We ran HISS on the C_Si–H complex near the interface between SiO2 and the polar faces of 4H-SiC (0.8 Å deep in 4H-SiC, interface 1, Si-face (0001) 4H-SiC/SiO2) (remark: one site in one model; a metastable level in HSE06; the passivant doesn't stay bonded at the defect; includes a wider rearrangement of the stack; its depth differs with its charge; the same calculation in HSE06 missed its lab check) and found that its transition level above valence band of 4H-SiC (+3/+2) is 0.98 eV.